Computed values

AM05 gives the (100) facet of Al2Nb3 (P4/mbm) (17.4 Å slab) a DOS near E_F (about ±0.2 eV) of 0.634 states/eV per atom. DFT (r2SCAN) gives Pb7S3Se4 (C2/m) a theoretical max. energy gap near E_F of 0.655 eV and a theoretical ε(lowest unoccupied) − ε(highest occupied) of 0.655 eV. PET-OMat-S (machine-learned potential) predicts that the (110) facet of FeMn4Ta5 (P4/mmm) (4.3 Å slab) has a surface formation energy of 2.5 J m-2. DFT (PBEsol) predicts that Au5CuSn6 (P-31m) has a ΔE_f of -0.2 eV/atom. Experimentally, In0.5Al0.5N (alloy, wurtzite, P63mc) has an optical gap of 2.56 eV (film, sputtered on sapphire, degenerate n-type 10^20-10^21 cm-3, Burstein-Moss shifted). MS2 gives a C_{N} center (site 3 of 8) in ordered In0.5Al0.5N (Pm) (1 of 16 replaced) a theoretical max. energy gap near E_F of 0.527 eV and a theoretical ε(lowest unoccupied) − ε(highest occupied) of 0.357 eV. DFT-LDA gives a (100) film of Ru4Ir4Co (about 8 Å thick (on the ordered crystal's own axes), with Pt for the outermost Ir) a DOS near E_F (about ±0.2 eV) of 1.214 states/eV per atom, a spin polarization ratio near the Fermi energy of -5.92 % and a highest spin moment of any atom of 0.902 μ_B. DFT (r2SCAN) gives the (10-11) facet of SnCu2P2 (P-3m1) (5.9 Å slab) a surface formation energy of 0.5 J m-2. DFT (r2SCAN) predicts that Mg3VRh4 (P4/mmm) has a magnetic moment of 0.1 μB per atom. hybrid DFT (HSE06) gives the (100) surface of BaPtGa (P4/nmm) (4.6 Å film) (remark: doubtful) a DOS near E_F (about ±0.2 eV) of 0.576 states/eV per atom. DFT (PBEsol) gives ZnCd2Mg2S5 (Cm) (remark: without LO-TO splitting) a highest Γ-point phonon frequency of 362 cm^-1. As measured, undoped MgSiO3 (enstatite, Pbca) has a band gap of 8.8 eV (300 K, normal-incidence specular reflectance). hybrid DFT (HSE06) predicts that a Pb_{Si} center in magnesium metasilicate post-perovskite (1 of 6 replaced) has a theoretical max. energy gap near E_F of 4.065 eV and a theoretical ε(lowest unoccupied) − ε(highest occupied) of 4.065 eV. MVS predicts that the (100) facet of AgRhTe4 (P2/m) (20.5 Å slab) has a DOS near E_F (about ±0.2 eV) of 0.264 states/eV per atom. Experimentally, MnAl (τ, P4/mmm) has an ordered moment of 1.94 μB (for Mn). r2SCAN+rVV10 predicts that manganese aluminum (MnAl) (Pm-3m) has a DOS near E_F (about ±0.4 eV) of 0.512 states/eV per atom, a spin polarization ratio near the Fermi energy of -37.62 % and a highest spin moment of any atom of 3.349 μ_B. PBEsol+DMFT predicts that the (100) facet of Cr2Y2CSi2 (C2/m) (12.8 Å slab) has a largest local d moment surviving at long times in the paramagnet of 4.082 μ_B and a max. instantaneous d moment of 4.209 μ_B. vdW-DF3-opt2 gives a Na_{In} center in zincblende indium(III) antimonide (1 of 16 replaced) (remark: doubtful) a ΔE_sub of 0.9 eV. GAM gives a neutral As_{Mg} center in Zn2Mg2CsAs3 (P-4m2) (calculated in a cell of 32 atoms) (remark: doubtful) a total magnetic moment per cell of 0.264 μ_B and a highest spin moment of any atom of 0.056 μ_B.